{"compound": "tetragonal Ge2NiPdPt2", "space_group": "P-4m2", "method": "RPA@r2SCAN", "PtNiGe–PtPdGe mixing energy (P4/nmm endmembers as reference) [meV/atom]": 0.670}